First-principles data

compound & symmetry & case & method & remark & result \\
\hline
Au2PdAg & Fm-3m & - & r2SCAN-L & - & DOS near E$_{F}$ (about ±0.2 eV) 0.284 states/eV per atom; average electron speed at the Fermi level 9.128 10⁵ m/s \\
Al$_{4}$Sc$_{2}$InN$_{7}$ & R3m, #160 & (0001) plane strained biaxially by -1% & PBEsol & - & electron band mass 0.40 m_0 \\
AuAgK$_{2}$Rb$_{2}$Sb$_{2}$ & Pm, #6 & - & HSE06 & - & calculated density 4.520 g/cm³; average nearest-neighbor distance ⟨d$_{NN}$⟩ 3.168 Å; cell length a 6.800 Å; unit cell dimension b 13.15 Å; lattice constant c 6.798 Å; cell angle beta (conventional cell) 105.5 degrees \\
Cu$_{3}$FeTa$_{4}$ & P4/mmm, #123 & - & LDA & - & DOS near E$_{F}$ (about ±0.2 eV) 1.046 states/eV per atom \\
AlAgZr & P-62m, #189 & - & r²SCAN & - & DOS near E$_{F}$ (about ±0.2 eV) 0.357 states/eV per atom; Hill shear modulus 58.70 GPa; aggregate Young's modulus Y (VRH) 151.7 GPa; elastic constant C$_{11}$ 189.5 GPa; elastic constant C$_{12}$ 79.68 GPa; elastic constant C$_{13}$ 95.29 GPa \\
Sn$_{2}$ScLa$_{2}$ & Immm, #71 & - & r²SCAN & - & cell length a 4.653 Å; unit cell dimension b 6.609 Å; lattice constant c 10.01 Å; calculated density 6.046 g/cm³; average nearest-neighbor distance ⟨d$_{NN}$⟩ 3.137 Å \\
C$_{7}$H$_{10}$N$_{2}$O$_{2}$ & P-1, #2 & - & r2SCAN+D3(BJ) & - & d$_{max}$ from C to its first coordination shell 1.536 Å \\
In$_{2}$Ni$_{3}$Pd$_{2}$ & C2/m, #12 & - & PBEsol & without LO-TO splitting & maximum zone-center phonon frequency (no LO-TO splitting) 218 1/cm \\